Relaxed structures from a DFT study of Zn on Al's site next to a vacancy of O in Al2O3 (R-3c)

They can include metastable forms and reference structures, such as a clean host or a free molecule. Learned potentials proposed many of the starting structures, and made any amorphous part.

A periodic cell (Al75O113Zn, net moment 1 μB), relaxed in DD-r2SCAN (32.2% exact exchange):
189
Lattice="4.7188 10.8976 -4.2966 7.0782 -9.5354 -4.2966 -11.797 -1.3622 -4.2966" pbc="T T T"
O -0.722 -1.476 -11.816
O 1.648 0.097 -11.795
O -0.914 1.359 -11.808
Al -0.001 0.007 -10.986
Al 0.002 -2.718 -10.503
Al -2.357 1.364 -10.507
Al 2.353 1.366 -10.504
O -1.606 -5.295 -9.651
O -3.795 -4.084 -9.673
O 0.917 -4.08 -9.664
O -1.637 -2.822 -9.668
O 3.081 -2.83 -9.673
O -4.002 -1.253 -9.668
O 0.722 -1.25 -9.666
O 5.442 -1.251 -9.669
O -1.448 0.003 -9.665
O 3.275 0.005 -9.663
O -4.002 1.249 -9.662
O 0.723 1.252 -9.658
O 5.44 1.253 -9.665
O -1.638 2.835 -9.659
O 3.083 2.834 -9.661
O -3.808 4.086 -9.66
O 0.916 4.087 -9.659
O -1.635 5.337 -9.664
Al -4.715 -5.446 -8.822
Al 0.022 -5.436 -8.812
Al -2.364 -1.354 -8.834
Al 2.359 -1.361 -8.837
Al 7.077 -1.36 -8.833
Al -4.717 2.723 -8.829
Al -0.002 2.724 -8.833
Al 4.72 2.726 -8.831
Al -2.36 6.808 -8.833
Al -4.724 -8.18 -8.439
Al 2.362 -4.081 -8.352
Al -4.721 0.004 -8.356
Al -0.005 -0.002 -8.36
Al 4.719 -0.002 -8.356
Al 9.439 0.005 -8.361
Al -2.361 4.085 -8.356
Al 2.358 4.088 -8.358
Al -4.72 8.171 -8.353
Al -2.354 -4.072 -8.341
O -0.911 -9.531 -7.522
O -3.082 -8.289 -7.513
O -5.428 -6.696 -7.514
O -0.728 -6.699 -7.523
O -3.261 -5.429 -7.501
O 1.445 -5.449 -7.518
O -5.44 -4.191 -7.519
O -0.717 -4.192 -7.51
O 3.975 -4.186 -7.522
O -3.088 -2.608 -7.519
O 1.633 -2.611 -7.52
O 6.357 -2.602 -7.523
O -5.638 -1.359 -7.518
O -0.917 -1.364 -7.523
O 3.805 -1.364 -7.521
O 8.525 -1.366 -7.524
O -3.09 -0.109 -7.525
O 1.632 -0.111 -7.518
O 6.354 -0.106 -7.519
O -5.456 1.473 -7.518
O -0.72 1.471 -7.512
O 3.992 1.475 -7.511
O 8.711 1.467 -7.516
O -3.279 2.722 -7.516
O 1.446 2.726 -7.511
O 6.158 2.725 -7.513
O -5.451 3.973 -7.512
O -0.72 3.975 -7.511
O 3.989 3.974 -7.503
O 8.697 3.969 -7.49
O -7.807 5.551 -7.518
O -3.085 5.558 -7.521
O 1.633 5.555 -7.509
O -5.636 6.805 -7.52
O -0.913 6.816 -7.523
O -3.082 8.062 -7.518
Al -7.066 -6.819 -6.69
Al -2.369 -6.816 -6.686
Al 2.372 -6.806 -6.676
Al -4.723 -2.726 -6.68
Al -0.002 -2.72 -6.68
Al 4.718 -2.74 -6.685
Al 9.437 -2.705 -6.678
Al -7.091 1.352 -6.682
Al -2.363 1.357 -6.679
Al 2.352 1.359 -6.712
Al 7.08 1.363 -6.683
Al -4.717 5.449 -6.679
Al -0.01 5.455 -6.688
Al 4.726 5.453 -6.689
Al -2.362 9.538 -6.683
Al 2.36 -9.536 -6.206
Al -4.718 -5.453 -6.208
Al 4.768 -5.484 -6.199
Al -0.001 -5.449 -6.199
Al -7.083 -1.371 -6.202
Al -2.366 -1.367 -6.214
Al 2.36 -1.378 -6.217
Al 7.076 -1.362 -6.211
Al -4.723 2.722 -6.203
Al -0.007 2.718 -6.204
Al 4.721 2.722 -6.206
Al -2.363 6.816 -6.213
Al 2.357 6.827 -6.221
Al 7.086 6.807 -6.208
Al -9.407 2.804 -6.106
O 3.074 -8.069 -5.363
O 0.91 -6.81 -5.366
O -1.635 -5.562 -5.364
O 3.086 -5.563 -5.372
O -8.713 -3.98 -5.37
O -3.998 -3.977 -5.368
O 0.727 -3.979 -5.368
O 5.447 -3.972 -5.369
O -6.166 -2.726 -5.372
O -1.448 -2.729 -5.377
O 3.275 -2.725 -5.369
O -8.707 -1.48 -5.365
O -4.003 -1.474 -5.373
O 0.725 -1.475 -5.374
O 5.446 -1.477 -5.373
O -6.366 0.113 -5.373
O -1.65 0.097 -5.394
O 3.099 0.099 -5.389
O -8.546 1.363 -5.396
O -3.813 1.36 -5.372
O 0.92 1.359 -5.35
O 5.626 1.361 -5.367
O -6.371 2.617 -5.376
O -1.636 2.61 -5.367
O -3.999 4.197 -5.372
O 5.429 4.195 -5.356
O -1.443 5.456 -5.395
O 3.285 5.474 -5.378
O 0.73 6.69 -5.364
O 5.445 6.7 -5.37
O 3.081 8.28 -5.369
O 0.91 9.53 -5.373
O 5.593 -6.803 -5.3
O 7.869 -5.519 -5.319
O 3.063 2.615 -5.34
O 0.737 4.17 -5.337
Al 2.396 4.148 -4.587
Al 4.721 -8.167 -4.529
Al -2.361 -4.086 -4.54
Al 2.369 -4.095 -4.539
Al -9.44 -0.009 -4.522
Al -4.723 -0.001 -4.533
Al -0.031 -0.025 -4.529
Al 4.742 -0.019 -4.535
Al -2.36 4.097 -4.526
Al 4.72 8.179 -4.541
Al 2.365 -6.814 -4.057
Al -4.72 -2.722 -4.061
Al 0.007 -2.738 -4.058
Al 4.721 -2.734 -4.061
Al 2.392 1.265 -4.127
Al -7.074 1.365 -4.053
Al -2.363 1.357 -4.053
Al -0.016 5.458 -4.058
Al 4.728 5.457 -4.057
O -0.755 1.142 -3.26
O -0.966 4.168 -3.255
O 1.637 -5.343 -3.22
O -0.916 -4.094 -3.227
O 3.809 -4.093 -3.221
O -3.084 -2.836 -3.223
O 1.643 -2.842 -3.222
O -5.449 -1.251 -3.225
O -0.718 -1.292 -3.222
O 3.996 -1.254 -3.225
O -3.284 -0.009 -3.226
O 1.458 -0.005 -3.229
O 3.979 1.249 -3.228
O -5.443 1.257 -3.222
O -3.079 2.828 -3.221
O 3.746 4.061 -3.221
O 1.637 5.284 -3.212
Zn 0.166 2.727 -2.606
Al -2.352 -1.358 -2.389
Al 2.356 -1.37 -2.378
Al -0.006 0.028 -1.906
O 0.915 -1.363 -1.077
O -1.644 -0.118 -1.071
O 0.756 1.426 -1.036

A periodic cell (Al75O113Zn, charge -1), relaxed in DD-r2SCAN (32.2% exact exchange):
189
Lattice="4.7188 10.8976 -4.2966 7.0782 -9.5354 -4.2966 -11.797 -1.3622 -4.2966" pbc="T T T"
O -0.72 -1.477 -11.812
O 1.632 0.104 -11.815
O -0.905 1.36 -11.811
Al -0.003 -0.001 -10.977
Al 0.001 -2.724 -10.506
Al -2.364 1.365 -10.508
Al 2.361 1.356 -10.503
O -1.637 -5.338 -9.664
O -3.804 -4.086 -9.668
O 0.912 -4.092 -9.667
O -1.633 -2.838 -9.661
O 3.079 -2.836 -9.671
O -3.998 -1.256 -9.66
O 0.725 -1.257 -9.664
O 5.44 -1.253 -9.666
O -1.441 -0.001 -9.66
O 3.271 -0.004 -9.666
O -3.998 1.249 -9.661
O 0.725 1.247 -9.666
O 5.431 1.254 -9.668
O -1.636 2.832 -9.664
O 3.067 2.833 -9.664
O -3.804 4.088 -9.66
O 0.903 4.083 -9.667
O -1.636 5.337 -9.665
Al -4.728 -5.451 -8.839
Al -0.008 -5.447 -8.826
Al -2.361 -1.362 -8.83
Al 2.364 -1.365 -8.829
Al 7.082 -1.344 -8.841
Al -4.718 2.723 -8.838
Al -0.004 2.718 -8.832
Al 4.715 2.729 -8.823
Al -2.361 6.809 -8.832
Al -4.725 -8.174 -8.36
Al -2.362 -4.091 -8.354
Al 2.355 -4.097 -8.356
Al -4.718 -0.002 -8.361
Al 0 -0.006 -8.354
Al 4.72 0.005 -8.359
Al 9.435 0.007 -8.356
Al -2.358 4.085 -8.36
Al -4.717 8.171 -8.354
Al 2.35 4.085 -8.348
O -0.928 -9.545 -7.521
O -3.087 -8.286 -7.519
O -5.443 -6.699 -7.52
O -0.723 -6.699 -7.517
O -3.274 -5.45 -7.518
O -5.44 -4.195 -7.522
O -0.707 -4.214 -7.511
O 4.003 -4.182 -7.532
O -3.08 -2.62 -7.516
O 1.636 -2.618 -7.518
O 6.36 -2.604 -7.52
O -5.633 -1.365 -7.523
O -0.912 -1.371 -7.517
O 3.806 -1.362 -7.519
O 8.527 -1.36 -7.518
O -3.081 -0.113 -7.518
O 1.635 -0.115 -7.516
O 6.357 -0.104 -7.52
O -5.443 1.472 -7.521
O -0.72 1.466 -7.523
O 3.987 1.468 -7.517
O 8.736 1.453 -7.479
O -3.272 2.721 -7.525
O 1.441 2.719 -7.518
O 6.15 2.73 -7.512
O -5.442 3.977 -7.52
O -0.721 3.977 -7.523
O 3.965 3.974 -7.491
O 8.719 3.975 -7.508
O -7.799 5.558 -7.514
O -3.08 5.56 -7.522
O 1.63 5.562 -7.516
O -5.631 6.808 -7.516
O -0.914 6.81 -7.52
O -3.081 8.064 -7.518
Zn 2.137 -6.426 -7.163
Al -7.09 -6.817 -6.693
Al -2.372 -6.818 -6.678
Al -4.72 -2.724 -6.681
Al 0.005 -2.733 -6.677
Al 4.722 -2.733 -6.681
Al 9.437 -2.721 -6.682
Al -7.078 1.355 -6.683
Al -2.355 1.363 -6.677
Al 2.36 1.359 -6.68
Al 7.078 1.38 -6.697
Al -4.712 5.446 -6.685
Al 4.73 5.442 -6.692
Al -0.003 5.45 -6.68
Al -2.34 9.543 -6.683
Al 2.363 -9.421 -6.204
Al -4.726 -5.45 -6.21
Al 4.668 -5.483 -6.204
Al -7.082 -1.367 -6.213
Al -2.361 -1.361 -6.204
Al 2.361 -1.365 -6.204
Al 7.077 -1.356 -6.212
Al -9.437 2.723 -6.208
Al -4.714 2.722 -6.217
Al 0.006 2.725 -6.212
Al 4.723 2.727 -6.212
Al -2.359 6.814 -6.208
Al 2.363 6.813 -6.204
Al 7.076 6.804 -6.211
Al -0.032 -5.471 -6.148
O 5.645 -6.813 -5.368
O -1.669 -5.556 -5.363
O 7.808 -5.557 -5.367
O -8.72 -3.976 -5.366
O -4.002 -3.976 -5.37
O 0.719 -3.977 -5.376
O 5.439 -3.978 -5.375
O -6.169 -2.729 -5.378
O -1.45 -2.728 -5.37
O 3.272 -2.714 -5.364
O -8.718 -1.474 -5.372
O -3.999 -1.471 -5.373
O 0.72 -1.473 -5.369
O 5.443 -1.471 -5.372
O -6.366 0.102 -5.395
O -1.636 0.109 -5.372
O 3.081 0.109 -5.371
O -8.525 1.362 -5.368
O -3.805 1.365 -5.375
O 0.915 1.36 -5.371
O 5.63 1.361 -5.369
O -6.354 2.62 -5.37
O -1.62 2.613 -5.394
O 3.082 2.61 -5.366
O -3.98 4.198 -5.391
O 0.731 4.2 -5.377
O 5.439 4.198 -5.364
O -1.438 5.453 -5.376
O 3.273 5.453 -5.364
O 0.726 6.707 -5.369
O 5.44 6.703 -5.367
O 3.082 8.282 -5.368
O 0.912 9.548 -5.376
O 3.112 -8.115 -5.275
O 0.835 -6.786 -5.302
O 3.109 -5.502 -5.316
Al 4.713 -8.172 -4.524
Al -2.373 -4.081 -4.526
Al 2.362 -4.088 -4.523
Al -9.442 -0.003 -4.533
Al -4.734 0.004 -4.521
Al -0.006 0.002 -4.531
Al 4.719 0 -4.537
Al -2.333 4.081 -4.529
Al 2.362 4.086 -4.536
Al 4.717 8.174 -4.535
Al 2.364 -6.815 -4.199
Al -4.724 -2.719 -4.056
Al -0.005 -2.722 -4.054
Al 4.717 -2.727 -4.061
Al -7.083 1.345 -4.055
Al 2.356 1.362 -4.059
Al 4.719 5.449 -4.062
Al 0.008 5.461 -4.056
Al -2.367 1.376 -4.046
O -5.48 1.197 -3.259
O -2.996 2.867 -3.261
O 1.64 -5.332 -3.216
O -0.916 -4.089 -3.223
O 3.811 -4.063 -3.194
O -3.083 -2.834 -3.223
O 1.63 -2.828 -3.221
O -5.443 -1.268 -3.231
O -0.73 -1.252 -3.22
O 3.994 -1.25 -3.223
O -3.271 0.01 -3.225
O 1.446 -0.002 -3.223
O -0.715 1.251 -3.225
O 3.991 1.25 -3.227
O 1.638 2.836 -3.221
O -0.881 4.108 -3.226
O 3.807 4.085 -3.219
O 1.646 5.343 -3.222
Al 2.357 -1.364 -2.384
Al -2.38 -1.349 -2.379
Al -0.008 2.735 -2.389
Al -0.004 0.002 -1.909
O 0.912 -1.362 -1.072
O -1.626 -0.114 -1.064
O 0.727 1.472 -1.076

A periodic cell (Al75O113Zn, net moment 1 μB), relaxed in r2SCAN:
189
Lattice="4.7594 10.9914 -4.332 7.1392 -9.6175 -4.332 -11.8986 -1.3739 -4.332" pbc="T T T"
O -0.728 -1.489 -11.913
O 1.662 0.098 -11.892
O -0.922 1.371 -11.906
Al -0.001 0.008 -11.078
Al 0.003 -2.741 -10.588
Al -2.378 1.376 -10.591
Al 2.372 1.378 -10.589
O -3.828 -4.119 -9.752
O 3.107 -2.855 -9.752
O -1.621 -5.342 -9.731
O 0.925 -4.115 -9.744
O -1.651 -2.847 -9.748
O -4.037 -1.264 -9.748
O 0.728 -1.261 -9.745
O 5.489 -1.261 -9.749
O -1.46 0.003 -9.744
O 3.303 0.005 -9.742
O -4.036 1.259 -9.741
O 0.729 1.263 -9.737
O 5.487 1.263 -9.744
O -1.652 2.859 -9.738
O 3.11 2.859 -9.74
O -3.841 4.121 -9.739
O 0.924 4.122 -9.738
O -1.65 5.383 -9.743
Al -4.757 -5.491 -8.895
Al 0.021 -5.483 -8.887
Al -2.384 -1.365 -8.909
Al 2.38 -1.373 -8.912
Al 7.138 -1.372 -8.908
Al -4.758 2.746 -8.904
Al -0.002 2.747 -8.908
Al 4.761 2.749 -8.906
Al -2.38 6.867 -8.907
Al -4.766 -8.249 -8.511
Al -2.375 -4.107 -8.408
Al 2.383 -4.117 -8.419
Al -4.762 0.005 -8.422
Al -0.006 -0.002 -8.427
Al 4.759 -0.002 -8.422
Al 9.52 0.005 -8.427
Al -2.382 4.12 -8.422
Al 2.378 4.124 -8.425
Al -4.761 8.242 -8.419
O -0.918 -9.613 -7.585
O -3.109 -8.36 -7.576
O -5.475 -6.753 -7.575
O -0.734 -6.757 -7.585
O -3.29 -5.475 -7.562
O 1.457 -5.496 -7.58
O -5.488 -4.227 -7.581
O -0.724 -4.229 -7.573
O 4.011 -4.224 -7.585
O -3.115 -2.631 -7.581
O 1.647 -2.634 -7.582
O 6.412 -2.625 -7.584
O -5.687 -1.37 -7.58
O -0.925 -1.376 -7.585
O 3.837 -1.377 -7.582
O 8.598 -1.377 -7.586
O -3.117 -0.11 -7.586
O 1.646 -0.112 -7.58
O 6.409 -0.107 -7.581
O -5.504 1.486 -7.58
O -0.726 1.484 -7.574
O 4.026 1.488 -7.573
O 8.786 1.48 -7.578
O -3.307 2.745 -7.578
O 1.458 2.749 -7.573
O 6.21 2.748 -7.574
O -5.499 4.007 -7.574
O -0.726 4.009 -7.573
O 4.023 4.008 -7.565
O 8.771 4.003 -7.55
O -7.874 5.599 -7.58
O -3.111 5.606 -7.583
O 1.647 5.603 -7.571
O -5.684 6.864 -7.582
O -0.921 6.875 -7.585
O -3.109 8.132 -7.58
Al 2.372 1.37 -6.77
Al -7.127 -6.877 -6.747
Al -2.39 -6.875 -6.744
Al 2.393 -6.864 -6.732
Al 4.758 -2.765 -6.742
Al -4.764 -2.749 -6.737
Al -0.002 -2.744 -6.737
Al 9.519 -2.728 -6.734
Al -7.154 1.364 -6.738
Al -2.383 1.369 -6.736
Al 7.141 1.374 -6.74
Al -4.758 5.496 -6.736
Al -0.011 5.503 -6.745
Al 4.766 5.5 -6.746
Al -2.383 9.62 -6.74
Al 2.38 -9.618 -6.255
Al -4.759 -5.5 -6.257
Al -7.145 -1.382 -6.25
Al -2.387 -1.379 -6.263
Al 2.38 -1.39 -6.266
Al 7.137 -1.374 -6.26
Al -4.764 2.746 -6.252
Al -0.007 2.742 -6.253
Al 4.763 2.745 -6.255
Al -2.383 6.874 -6.262
Al 2.377 6.886 -6.27
Al 7.146 6.866 -6.257
Al -0.001 -5.497 -6.248
Al 4.815 -5.536 -6.246
Al -9.494 2.827 -6.156
O 3.1 -8.138 -5.407
O 0.918 -6.869 -5.41
O -1.65 -5.61 -5.408
O 3.114 -5.612 -5.416
O 7.935 -5.564 -5.359
O -8.789 -4.014 -5.414
O -4.033 -4.011 -5.411
O 0.733 -4.013 -5.412
O 5.494 -4.007 -5.413
O -1.46 -2.753 -5.421
O -6.219 -2.75 -5.416
O 3.303 -2.749 -5.413
O -8.782 -1.492 -5.409
O -4.038 -1.486 -5.417
O 0.731 -1.488 -5.418
O 5.493 -1.49 -5.417
O -6.422 0.114 -5.417
O -1.665 0.098 -5.438
O 3.125 0.1 -5.433
O -8.621 1.375 -5.442
O -3.846 1.372 -5.415
O 0.927 1.37 -5.396
O 5.674 1.372 -5.411
O -6.426 2.64 -5.419
O -1.651 2.633 -5.411
O 3.088 2.638 -5.385
O -4.034 4.232 -5.416
O 0.743 4.205 -5.38
O 5.475 4.231 -5.401
O -1.455 5.503 -5.439
O 3.313 5.521 -5.423
O 0.735 6.748 -5.408
O 5.492 6.758 -5.414
O 3.108 8.351 -5.414
O 0.919 9.612 -5.417
O 5.64 -6.863 -5.34
Al 4.762 -8.238 -4.568
Al -2.381 -4.122 -4.58
Al 2.39 -4.131 -4.579
Al -9.52 -0.008 -4.561
Al -4.763 0 -4.572
Al -0.031 -0.025 -4.568
Al 4.782 -0.019 -4.575
Al -2.38 4.132 -4.565
Al 2.417 4.183 -4.625
Al 4.761 8.251 -4.58
Al 2.411 1.277 -4.159
Al 2.386 -6.872 -4.088
Al 0.007 -2.762 -4.089
Al 4.76 -2.758 -4.092
Al -4.761 -2.745 -4.092
Al -7.134 1.377 -4.083
Al -2.383 1.37 -4.084
Al -0.016 5.504 -4.09
Al 4.768 5.505 -4.089
O -0.924 -4.13 -3.254
O -5.495 -1.262 -3.252
O 4.03 -1.265 -3.252
O -3.312 -0.008 -3.252
O 1.47 -0.007 -3.256
O -0.759 1.155 -3.286
O 4.013 1.26 -3.254
O -0.971 4.2 -3.28
O 1.651 -5.389 -3.246
O 3.841 -4.128 -3.247
O -3.111 -2.86 -3.249
O 1.657 -2.867 -3.249
O -0.725 -1.302 -3.249
O -5.489 1.268 -3.248
O -3.105 2.853 -3.247
O 3.777 4.096 -3.248
O 1.651 5.332 -3.24
Zn 0.19 2.75 -2.647
Al -2.372 -1.37 -2.411
Al 2.376 -1.382 -2.399
Al -0.006 0.031 -1.92
O 0.923 -1.374 -1.086
O -1.657 -0.119 -1.081
O 0.763 1.44 -1.045
